Computed values

Q: What does rev-vdW-DF2 give for an EtCp overlayer on the (111) face of rhodium (surface cell area 1.57 nm²) (remark: not checked against measurements)?
A: The adsorbate formation energy averaged over the layer, 0.6 nm⁻², with chemical potentials set by CH4(g) and H2(g) is 4.52 eV, the adsorbate formation energy averaged over the layer, 1.3 nm⁻², with chemical potentials set by CH4(g) and H2(g) is 4.59 eV, the adsorbate formation energy averaged over the layer, 1.9 nm⁻², with chemical potentials set by CH4(g) and H2(g) is 4.65 eV, the adsorbate formation energy averaged over the layer, 2.5 nm⁻², with chemical potentials set by CH4(g) and H2(g) is 4.73 eV and the adsorbate formation energy averaged over the layer, 3.2 nm⁻², with chemical potentials set by CH4(g) and H2(g) is 5.36 eV.

Q: What does ωB97M-V//ωB97X-D3(BJ) give for the TiCl3(NH3)⁺ + Cl dissociation pathway of isolated TiCl4(NH3)⁺ (remark: not checked against measurements)?
A: The D(0 K) is 0.73 eV.

Task: estimate the PBEsol ΔSCF on r2SCAN+rVV10 geometries result for a C atom (in C8H13Pt; bonded to H and 2 C) of reacted Pt(MeCp)Me3 (split into C8H13Pt (on W) and CH3 (on W)) on bare W(110) (coverage 0.88 per nm²) (remark: its lab check passed, but had no case like this; other products may be lower).
Answer: C 1s BE (vs. E_F, one-point calibration to experiment) 283.73 eV

Q: What does ωB97M-V/SMD//B3LYP-D4 give for the second intermediate in the aqueous cleavage of the Ge-O bond of Ge(OH)3-OSi(OH)3 (a cluster model of SiGe's oxide) by H3PO4 (3 further explicit waters, etchant at 1 mol/L, associative path; at this point: adduct)?
A: The WBI(Ge–O_leaving) is 0.30, the IAO partial charge of the central Ge is 1.76 e and the net atomic charge of the leaving O from IAO population analysis is -0.85 e.

Task: estimate the one-shot HSE06 on r2SCAN+rVV10 orbitals and geometries result for an unsupported (001) nanosheet of 8 cation layers taken from the θ polymorph of Al2O3 (C2/m) (indexing cell: 11.8 × 2.9 × 5.6 Å, adsorbates: none) (remark: not checked against measurements; the k-mesh can miss a band edge).
Answer: energy from the valence band maximum to the vacuum level (average of both surfaces) 9.51 eV, mean electron affinity of the two faces 4.53 eV and calculated bandgap energy (counting any surface states) 4.98 eV

Task: estimate the HISS + transition-state theory with a kT/h prefactor result for an O vacancy close to the o-Hf0.5Zr0.5O2(100)/a-SiO2 heterointerface (0.3 Å into the orthorhombic Hf0.5Zr0.5O2 from interface 1, total charge +1, reaction: H in the O vacancy → the vacancy + H on a nearby anion) (remark: one path at one site in one model; not checked against measurements).
Answer: log10 of the ZPE-corrected forward rate constant in s⁻¹ at 125 °C -4.6, log10 of the ZPE-corrected forward rate constant in s⁻¹ at 400 °C 2.8, log10(k_rev/s⁻¹) with zero-point energy correction at 125 °C 3.7 and log10(k_rev/s⁻¹) with zero-point energy correction at 400 °C 7.7

Q: What does CCSD(T)//ωB97X-D3(BJ) give for gaseous CoO2 (name: cobalt dioxide) (remark: not checked against measurements; a ground state's spin is unsure)?
A: The ionisation energy (vertical) is 10.60 eV, the vertical electron affinity (VEA) is 3.30 eV and the electron affinity (adiabatic) is 3.44 eV.

Q: What does LAK on r2SCAN geometries give for a Ga atom (bonded to 4 O; 3.82 Å from the defect) at an O vacancy holding one H (charge +1; as H on metal; the missing O was bonded to 3 In and 1 Ga; nearest metals In at 2.1 Å, In at 2.2 Å, Ga at 2.3 Å, In at 2.3 Å and Ga at 3.3 Å) in amorphous InGaZnO4 (remark: such values missed their lab check; a learned potential made the glass)?
A: The gallium-71 quadrupolar coupling C_Q is 24.9 MHz.